crystal & space group & case & functional & remark & result \\
\hline
gas-phase reaction TaF4(NEtMe) → TaF4 + NEtMe & - & - & ωB97M-V//PBE0-D3(BJ) & not checked against measurements & reaction enthalpy for bond cleavage at 298 K 351.6 kJ mol⁻¹; G(products) − G(reactants) at 298 K and 1 bar 296 kJ mol⁻¹; G(products) − G(reactants) at 500 K and 1 bar 257 kJ mol⁻¹; G(products) − G(reactants) at 700 K and 1 bar 219 kJ mol⁻¹ \\
the reaction BHF2* → BHF* + F* on Mo(111) & - & - & RPBE//rev-vdW-DF2 & not checked against measurements & ΔE$_r$ (each adsorbed species calculated separately) -0.39 eV \\
BAs & F-43m & four-layer hexagonal inclusion on (111), both faces together & r2SCAN & - & expansion normal to the fault plane 0.094 Å; change in electron potential energy across the fault in the direction of the cation face -0.124 eV \\
Si-Si scission by F⁻(aq) (Si model cluster: SiH$_2$(OH)-Si(OH)$_3$) & - & 3 further explicit waters, etchant at 1 mol/L, associative path & ωB97M-V/C-PCM//B3LYP-D4 & this method missed its lab check; the vibrations don't confirm a saddle & first transition-state free energy referenced to the reactants at infinite separation (silicon–fluorine bond formation, 25 °C) 29.8 kJ mol⁻¹ \\
uncovered (111) face of iridium & - & Si atom (bonded to N and 3 C) of intact adsorbed SiMe3(NMe2), coverage 0.98 per nm² & r2SCAN on r2SCAN+rVV10 geometries & - & initial-state Bader charge of Si (no core hole) 2.83 e; final-state Bader charge of Si, including the core-hole charge 2.03 e; screening electrons gained by the adsorbate with the core hole (Bader count, which overstates charge transfer) 0.39 \\
hydroxylated MgO(111) surface with 13.1 bridging OH groups per nm² & - & Ti atom (bonded to 4 Cl, and to O of the surface) of intact adsorbed TiCl4, coverage 1.09 per nm² & PBEsol ΔSCF on r2SCAN+rVV10 geometries & not checked against measurements; a bond of the surface opens; less sure, as electrons probably drifted into a level that the hole pulls down; less sure for a transition metal in a compound & Ti 2p3/2 CLS relative to Ti coordinated to 4 Cl in an isolated TiCl$_4$ molecule -4.53 eV \\
amorphous In-Ga-Zn oxide (In:Ga:Zn = 3:1:2) & - & O atom (bonded to 3 In and 1 Zn; 2.52 Å from the defect) at an O vacancy (charge +2; the missing O was bonded to 3 In and 1 Ga; nearest metals Ga at 2.2 Å, In at 2.3 Å, In at 2.4 Å, In at 2.5 Å and Zn at 3.2 Å) & r2SCAN & not checked against measurements; a learned potential made the glass; without the cell's charged background, about 0.2 eV higher per unit of positive charge; with the core hole its sign may differ & O 1s XPS binding energy shift (initial-state approximation) referenced to the mean of all O sites in the defect-free film 0.24 eV; initial-state contribution to the O 1s binding energy shift, referenced to the same atom with no defect present 0.64 eV \\
post-reaction complex for the gas-phase ligand metathesis IrCl(CO)$_3$ + Al(CH$_3$)$_3$ → Ir(CH$_3$)(CO)$_3$ + Al(CH$_3$)$_2$Cl & - & singlet & ωB97X-D3(BJ) & - & aluminum–chlorine distance for the bond that the reaction forms 2.17 Å; MBO(Al–Cl) for the bond formed during the reaction 1.00 \\
amorphous In-Ga-Zn oxide (In:Ga:Zn = 1:1:2) & - & O atom (bonded to 1 In, 1 Ga and 2 Zn at 1.93 to 2.19 Å), defect-free, quenched sample 4 & HSE06 on r2SCAN geometries & such values missed their lab check; a learned potential made the glass & ¹⁷O QCC (C_Q) 2.40 MHz \\
substitutional Si at a lattice site 4.5 Å below the stepped Rh(211) surface & - & - & r2SCAN+rVV10 on rescaled rev-vdW-DF2 geometries & the same calculation in rev-vdW-DF2 missed its lab check on pure metals; the slab may have a lower magnetic state & Si_Rh defect formation energy with chemical potentials from solid Si and solid Rh -1.22 eV \\
freestanding (100)-oriented antipolar Pbca ZrO$_2$ thin film with a thickness of 7 cation layers & - & indexed on a 10.1 × 5.3 × 5.1 Å cell, bare & one-shot HSE06 on r2SCAN+rVV10 orbitals and geometries & not checked against measurements; the k-mesh can miss a band edge & electron affinity (E$_{vac}$ − bulk E$_C$), higher-E$_{vac}$ face 2.98 eV; EA (bulk band edge, lower-vacuum-level surface) 2.88 eV \\
reaction Ti(CH3CH(CH2)CH3)(N(CH3)2)2Cl* → Ti(N(CH3)2)2Cl* + CH3CH(CH2)CH3* on Al-terminated γ-TiAl(110) & - & - & rev-vdW-DF2 & this method missed its lab check; the program warned about an electronic state & activation energy from the adsorbed reactant 0.48 eV \\
breakdown of WO$_2$(C$_2$H$_4$)Cl already adsorbed on tungsten (110) into WO$_2$Cl* and C$_2$H$_4$* & - & - & r2SCAN+rVV10//rev-vdW-DF2 & the same calculation in rev-vdW-DF2 missed its lab check & activation energy from the adsorbed reactant 0.90 eV \\
extra H atom at an interstitial site in a stack of amorphous Ta$_2$O$_5$ between TiN(001) electrodes & - & 1.1 Å from the electrode's outer plane at interface 1, 8.6×10¹³ per cm² & PBEsol & one site in one model & electron transfer to the electrode from the defect (QTAIM/Bader), number of electrons 0.34; Bader partial charge of H 0.42 e \\
gaseous Zr(SiH3)(OMe)3 & - & name: trimethoxo(silyl)zirconium & ωB97M-V without VV10//ωB97X-D3(BJ) & not checked against measurements & isotropic static electronic polarizability 19.9 Å3 \\
gas-phase dissociative electron attachment e⁻ + BMe2(NEtMe) → BMe2 + NEtMe⁻ & - & - & B2GP-PLYP-D3(BJ)//ωB97X-D3(BJ) & not checked against measurements & reaction threshold energy from thermochemistry at 0 K 4.64 eV \\
BPSG with an atomic ratio B:P:Si = 3:2:14 (modeled as Si$_{28}$B$_6$P$_4$O$_{75}$) & - & reaction P-O + H2 → P-H + H-O of one molecule with one P-O bond, at one 1.57 Å bond picked for a low product, with the attacked P bonded to 4 O, and the leaving O to 1 P and 1 Si at an angle of 163° to the bond & PBE0-D3(BJ) on r2SCAN+rVV10 geometries & the same calculation in r2SCAN+rVV10 missed its lab check on reaction energies; the glass is a bond-switching model & reaction energy ΔE referenced to the isolated molecule and the bare glass, negative if favorable -0.28 eV \\
aqueous conversion of [Fe(NH3)2(OH)(H2O)2]⁺ (trigonal bipyramidal, quintet) to [Fe(NH3)2(OH)(H2O)]⁺ (tetrahedral, quintet) & - & balanced by liquid water & PBE0-D3(BJ)/SMD//B3LYP-D4 with no outer waters & not checked against measurements & standard Gibbs energy difference (products − reactants) at 25 °C 1.2 kJ mol⁻¹ \\
loss of SiH$_3$ from gas-phase GeH$_3$(SiH$_3$)⁺ to form GeH$_3$⁺ & - & - & ωB97M-V//ωB97X-D3(BJ) & not checked against measurements & energy of dissociation at 0 K 1.58 eV \\
clean W(110) vs. a-Si$_3$N$_4$ bearing 4.3 NH$_2$/nm² and 4.3 NH/nm² & - & initial uptake of bis(cyclopentadienyl)dimethylhafnium after the inhibitor (dimethylamino)trimethylsilane (100 Pa; a layer with a one-molecule gap in each cell wherever it stays), precursor at 10 Pa & transition-state theory on optB88-vdW//r2SCAN+rVV10 (no better than guessing on published processes) & r2SCAN+rVV10 missed its lab check on sticking probabilities; first steps on ideal surfaces, not a film's selectivity; one patch of a glass that a learned potential made; the slab has a lower form; this approach missed its lab check on selectivity; uptake on W(110) may be too high & log10 of the ratio of the uptake rate on W(110) to that on Si$_3$N$_4$ at 150 °C 6.9 \\
C–Sn pair (neutral atoms, isolated) & - & lowest electronic state found, relative to the separate atoms & scalar-relativistic Hartree-Fock & not checked against measurements & E$_{int}$ at R = 1.6 Å 2.067 eV; E$_{int}$ at R = 1.8 Å -0.779 eV \\
gas-phase reaction between MoCl$_4$ and SiH$_3$ yielding MoCl$_3$ and SiH$_3$Cl by abstraction & - & - & ωB97X-D3(BJ) & - & Hirshfeld stockholder charge on the first product's molybdenum atom 0.56 e; newly formed Si–Cl bond distance in product 2 2.05 Å; Si–Cl Mayer bond order in the second product (new bond) 1.13; Hirshfeld partial charge q(Si) in the second product 0.34 e \\
amorphous indium gallium zinc oxide with an atomic ratio of In:Ga:Zn = 2:2:1 & - & Ga atom (bonded to 5 O; 3.83 Å from the defect) at interstitial H (charge +1; as a hydroxyl; nearest metals Ga at 2.3 Å, Ga at 2.4 Å, Ga at 2.6 Å, Zn at 2.7 Å and In at 2.7 Å) & r2SCAN & not checked against measurements; a learned potential made the glass; without the cell's charged background, about 0.2 eV higher per unit of positive charge; with the core hole its sign may differ & Ga 1s XPS binding energy shift (initial-state approximation) referenced to the mean of all Ga sites in the defect-free film -0.11 eV; initial-state contribution to the Ga 1s binding energy shift, referenced to the same atom with no defect present 0.02 eV \\
Si(100)-(2×1) with the dangling bond of every dimer atom saturated by one H & - & N atom (in C10H24MoN3; bonded to 2 C and Mo) of the adsorbed product of the step Si-H* + Mo(NtBu)2(NMe2)2 → Si-Mo(NtBu)2(NMe2)* + HNMe2, coverage 0.85 per nm² & PBEsol ΔSCF on r2SCAN+rVV10 geometries & not checked against measurements; the product may have lower forms & core-level N 1s binding-energy shift (relative to N bonded to 2 C and Mo in gaseous Mo(NtBu)2(NMe2)2) 0.13 eV \\